Computed values

We ran r2SCAN+U on TiPt2O6 in Pmn21 and found that its B_0 is 236 GPa. We ran r2SCAN+rVV10 on LiIn3AlP3TeS in Imm2 and found that its B_0 is 55 GPa. When GaSiSe in R-3m is calculated with r2SCAN+D4, the B_0 is 38 GPa. When Mn2Ge in Pnma is calculated with r2SCAN, the B_0 is 72 GPa. When ordered Ge0.5Si0.5 in Pnma is calculated with r2SCAN+rVV10, the B_0 is 87 GPa. When AlV3H in P42/mnm is calculated with r2SCAN, the B_0 is 174 GPa. When TaCuAgCsTe4 in Pma2 is calculated with r2SCAN, the B_0 is 14 GPa. We ran r2SCAN on barium thorate (BaThO3) in Pnma and found that its B_0 is 117 GPa. We ran r2SCAN on Nb3Zr3C in Fd-3m and found that its B_0 is 147 GPa. When InNaS2 in R-3m is calculated with r2SCAN, the B_0 is 53 GPa. When HfRaSe3 in C2/m is calculated with r2SCAN+rVV10, the B_0 is 41 GPa. We ran PBEsol on Sr2AgSc2Ge2VO12 in I41/acd and found that its B_0 is 113 GPa.